clean W(110) surface, tetrakis(dimethylamido)hafnium adsorbed on a full inhibitor layer of aniline (bound by aniline → C6H6N* + ½ H2; 2.0 per nm²), less one molecule per cell,, lateral cell area: 1.48 nm² / r2SCAN+rVV10 / minimum N(molecule)–W(surface) distance 2.17 Å / minimum Hf(molecule)–W(surface) distance 3.00 Å / precursor Hf height relative to the top of the undisturbed layer (highest heavy atom) 0.3 Å / net Bader charge on the adsorbed molecule -0.26 e